MgBi2O6 (magnesium bismuth oxide) (P42/mnm), N atom occupying an O lattice site (site 1 of 2), 1 of 24 replaced by r2SCAN+D3(BJ)-ATM → substitutional energy 4.33 eV
ZrNbMoIr (F-43m), Sn substituting for Nb, 25% Sn by PBEsol → DOS within ~0.4 eV of E_F 0.439 states/eV per atom
Cd2Hg2Zn3Te7 (cadmium mercury zinc telluride) (Cm), As atom occupying a Te lattice site (site 2 of 7), 1 of 21 replaced by HSE06 → computed highest occupied to lowest unoccupied eigenvalue gap 0.000 eV
Cd4SSe2Te (Amm2), neutral Te self-interstitial, simulation box of 32 atoms by PBEsol → computed highest occupied to lowest unoccupied eigenvalue gap 0.000 eV
BiTeSe4 (P2/m), sheet, 2 layers by LDA → DOS within ~0.2 eV of E_F 0.471 states/eV per atom
intermetallic CoGa2Al6 (P-62m) by r2SCAN → DOS within ~0.2 eV of E_F 0.245 states/eV per atom
Cu3Ge (P63/mmc), neutral Ge vacancy, 24-atom cell by r2SCAN → DOS within ~0.4 eV of E_F 0.256 states/eV per atom
CaNiSi3 (I4mm), (100) surface, 8.1 Å film by r2SCAN → average nearest-neighbour interatomic distance 2.411 Å, height difference between the highest and lowest nuclei in the film 6.251 Å, shortest interatomic distance 2.201 Å